Simulation summary

Crystal	Space group	Functional	E_f [eV per atom]	experiment
ferroelectric LiNbO3	R3c	hybrid DFT (HSE06)	-2.66	formation enthalpy -1365.2 kJ/mol (hexagonal, 298 K)
Al1 Ga1 Mg1 Se4	I-4	r2SCAN+rVV10	-1.04	-
LiPb2InS4	C2/m	r2SCAN+rVV10	-0.85	-
tetragonal Rb2TeI6	P4/mnc	r2SCAN+rVV10	-0.89	-